DFT results

According to r2SCAN+rVV10 with HSE06 band edges, Pm-3m Cu<sub>3</sub>Au(110) deposited on P-4m2 HgCdTe<sub>2</sub>(112) [zincblende (110)] (remark: this method failed a lab check: a barrier's change between two metals on one substrate) has an electron barrier height of -0.26 eV and a hole barrier height of 0.69 eV. At the r2SCAN with HSE06 band edges level, AlP(001) covered by Zn (remark: this method failed a lab check: a barrier's change between two contacts on one III–V crystal; this method failed a lab check: a barrier's change between two nitrides or other such compounds on Si or Ge) shows an electron barrier height of 0.81 eV and a hole barrier height of 1.45 eV. According to r2SCAN+rVV10 with HSE06 band edges, I4/mmm Pt<sub>2</sub>Si(100) deposited on F-43m InAs(100) (remark: this method failed a lab check: a barrier's change between two metals on one substrate) has an electron barrier height of -0.19 eV and a hole barrier height of 0.48 eV. According to r2SCAN+rVV10 with HSE06 band edges, Fm-3m Au(100) deposited on P2<sub>1</sub>3 RuSi(100) (remark: this method failed a lab check: a barrier's change between two metals on one substrate) has an electron barrier height of 0.43 eV and a hole barrier height of 0.27 eV. According to r2SCAN with HSE06 band edges, CdZnTe<sub>2</sub>(001) covered by TaAl<sub>3</sub> (remark: this method failed its lab check) has an electron barrier height of 0.00 eV and a hole barrier height of 1.48 eV. At the r2SCAN with HSE06 band edges level, VSi2 on Si(110), with segregated Al (remark: this method failed its lab check) shows an electron barrier height of 0.60 eV and a hole barrier height of 0.52 eV. At the r2SCAN+rVV10 with HSE06 band edges level, Cmcm HfGe2(001) on I-42d SiO2(100) (remark: this method failed a lab check: a barrier's change between two metals on one substrate) shows an electron barrier height of 3.20 eV and a hole barrier height of 4.63 eV. At the r2SCAN with HSE06 band edges level, AlAs(001) covered by MoNi<sub>3</sub> (remark: this method failed its lab check) shows an electron barrier height of 1.17 eV and a hole barrier height of 0.82 eV. At the r2SCAN with HSE06 band edges level, ZnO(0001) covered by YSb (remark: this method failed its lab check) shows an electron barrier height of -1.47 eV and a hole barrier height of 3.97 eV. At the r2SCAN with HSE06 band edges level, c-BN(001) covered by TiCr<sub>2</sub> (remark: this method failed its lab check) shows an electron barrier height of 2.94 eV and a hole barrier height of 2.85 eV. At the r2SCAN with HSE06 band edges level, Si(111) covered by Ir<sub>2</sub>Si, with interfacial Be (remark: this method failed its lab check) shows an electron barrier height of 0.84 eV and a hole barrier height of 0.28 eV. At the r2SCAN+rVV10 with HSE06 band edges level, Pm-3m CoAl(111) deposited on Immm CsO(011) (remark: this method failed a lab check: a barrier's change between two metals on one substrate) shows an electron barrier height of 2.49 eV and a hole barrier height of 0.74 eV. At the r2SCAN with HSE06 band edges level, ZrB2 on BP(001) (remark: this method failed a lab check: a barrier's change between two contacts on one III–V crystal; this method failed a lab check: a barrier's change between two nitrides or other such compounds on Si or Ge) shows an electron barrier height of 1.03 eV and a hole barrier height of 0.92 eV. At the r2SCAN+rVV10 with HSE06 band edges level, Fm-3m Pt(111) deposited on I4<sub>1</sub>/a NbO<sub>2</sub>(101) (remark: this method failed a lab check: a barrier's change between two metals on one substrate) shows an electron barrier height of 0.35 eV and a hole barrier height of 1.17 eV. At the r2SCAN+rVV10 with HSE06 band edges level, Cmcm CaAg(010) on C2/c Y2SiO5(11-1) (remark: this method failed a lab check: a barrier's change between two metals on one substrate) shows an electron barrier height of 1.28 eV and a hole barrier height of 5.28 eV. At the r2SCAN+rVV10 with HSE06 band edges level, SrO(001) with a TiN(001) overlayer shows an electron barrier height of 1.37 eV. At the r2SCAN+rVV10 with HSE06 band edges level, La<sub>2</sub>SiO<sub>5</sub>(100) with a Pt(111) overlayer shows an electron barrier height of 3.55 eV. According to r2SCAN+rVV10 with HSE06 band edges, Pnnm NiSb<sub>2</sub>(110) deposited on F-43m VFeSb(110) (remark: this method failed a lab check: a barrier's change between two metals on one substrate) has an electron barrier height of 0.63 eV and a hole barrier height of 0.82 eV. At the r2SCAN+rVV10 with HSE06 band edges level, P21/m MoTe2(001) on Cc Cu2SiS3(010) (remark: this method failed a lab check: a barrier's change between two metals on one substrate) shows an electron barrier height of 1.24 eV and a hole barrier height of 1.27 eV. According to r2SCAN+rVV10 with HSE06 band edges, Pnma NiSi(001) deposited on Pm-3m SrTiO<sub>3</sub>(100) (remark: this method failed a lab check: a barrier's change between two metals on one substrate) has an electron barrier height of 0.22 eV and a hole barrier height of 3.12 eV. According to r2SCAN+rVV10 with HSE06 band edges, P4/nmm HfSiS(001) deposited on F-43m GaP(100) (remark: this method failed a lab check: a barrier's change between two metals on one substrate) has an electron barrier height of 2.05 eV and a hole barrier height of 0.16 eV. At the r2SCAN+rVV10 with HSE06 band edges level, I4/mcm W<sub>2</sub>B(211) deposited on P2<sub>1</sub>/c NdS<sub>2</sub>(100) (remark: this method failed a lab check: a barrier's change between two metals on one substrate; 4f levels left out) shows an electron barrier height of -0.35 eV and a hole barrier height of 1.37 eV. According to r2SCAN with HSE06 band edges, ZnO(000-1) covered by Ni<sub>3</sub>Si (remark: this method failed its lab check) has an electron barrier height of -0.72 eV and a hole barrier height of 3.22 eV. At the r2SCAN+rVV10 with HSE06 band edges level, Pm-3m AuZn(100) deposited on P4mm BaTiO<sub>3</sub>(100) (remark: this method failed a lab check: a barrier's change between two metals on one substrate) shows an electron barrier height of 0.08 eV and a hole barrier height of 3.20 eV. At the r2SCAN with HSE06 band edges level, InAlP<sub>2</sub>(001) covered by WSi<sub>2</sub> (remark: this method failed a lab check: a barrier's change between two contacts on one III–V crystal; this method failed a lab check: a barrier's change between two nitrides or other such compounds on Si or Ge) shows an electron barrier height of 1.12 eV and a hole barrier height of 1.11 eV. According to r2SCAN with HSE06 band edges, LaIr5 on Si(111) (remark: this method failed its lab check) has an electron barrier height of 0.55 eV and a hole barrier height of 0.57 eV. At the r2SCAN+rVV10 with HSE06 band edges level, Ir(100)/ZrSe<sub>2</sub> monolayer (remark: the sheet didn't stay whole; this method failed a lab check: a barrier's change between two contacts, against spectra) shows an electron barrier height of 0.752 eV and a hole barrier height of 0.29 eV. According to r2SCAN with HSE06 band edges, ZnO(10-10) covered by V<sub>3</sub>Pt (remark: this method failed its lab check) has an electron barrier height of 0.01 eV and a hole barrier height of 2.49 eV. According to r2SCAN+rVV10 with HSE06 band edges, Pnma TiSi(001) deposited on F-43m CdSe(110) (remark: this method failed a lab check: a barrier's change between two metals on one substrate) has an electron barrier height of -0.21 eV and a hole barrier height of 1.60 eV. According to r2SCAN with HSE06 band edges, 6H-SiC(0001) covered by AuPb<sub>2</sub> (remark: this method failed its lab check) has an electron barrier height of 1.31 eV and a hole barrier height of 1.60 eV. According to r2SCAN+rVV10 with HSE06 band edges, quartz-structured SiO<sub>2</sub>(0001) with an Ir(111) overlayer has an electron barrier height of 3.43 eV. According to r2SCAN+rVV10 with HSE06 band edges, Rh(100)/PtSe<sub>2</sub> monolayer (remark: this method failed a lab check: a barrier's change between two contacts, against spectra) has an electron barrier height of 1.107 eV and a hole barrier height of 0.634 eV.